orthorhombic Cu2Si (space group Cmcm, No. 63) | r2SCAN | density of states within about 0.2 eV of the Fermi level: 0.191 states/eV per atom | Drude plasma energy (mean over directions): 5.528 eV | resistivity times mean free path, ρλ (mean over directions): 15.33 10⁻¹⁶ Ω m² | energy relative to the P-62m structure: -7.07 meV/atom
monoclinic AlB3Sb2As2 (space group Cm, No. 8) | HLE17 (remark: doubtful: the gap is so narrow that the bands may be crossed or inverted) | computed smallest direct gap: 0.116 eV
tetragonal YTiCu2 (space group P4/mmm, No. 123), constrained to the YTiRu2 lattice | LDA | density of states within about 0.2 eV of the Fermi level: 1.384 states/eV per atom | mean Fermi velocity: 2.118 10⁵ m/s | largest spin moment on one atom: 0.000 μB
tetragonal W4Rh (space group I4/mmm, No. 139) | LDA (VWN) | density of states within about 0.2 eV of the Fermi level: 1.286 states/eV per atom
cubic CdO2 (space group Pa-3), -1.2% biaxial strain in the (110) plane | r2SCAN | static dielectric constant: 9.1
HfCl4 (space group I-42m) | rVV10 | computed band gap: 4.52 eV
rhombohedral AuGePSe (space group R3m, No. 160) | PET-OMat-S (machine-learned potential) | bulk modulus: 59 GPa
tetragonal NaAuS2 (space group P4/mbm, No. 127) | HSE06 | computed band gap: 1.61 eV